Formula	Case	Theory	Remark	Result
amorphous In-Ga-Zn oxide (In:Ga:Zn = 3:1:1)	O atom (bonded to 1 In, 1 Ga and 2 Zn at 1.91 to 2.32 Å), defect-free, quenched sample 2	HSE06 on r²SCAN geometries	such values missed their lab check; a learned potential made the glass	quadrupole coupling C_Q of ¹⁷O -3.03 MHz
slab model of the monoclinic ZrO2 (001) surface (P21/c, free-standing, 6 cation layers)	NH3 adsorbed on both faces, 2 per 27 Å² on each	LDA on r²SCAN+rVV10 geometries	not checked against measurements	surface energy (mean of both faces, relative to the crystal and free NH3 at 0 K) 0.04 J/m2; energy relative to the bulk monoclinic (P21/c) phase and free NH3 at 0 K 12.6 meV per cation; energy change from the bare film (per NH3 taken up, negative if favorable) -1.503 eV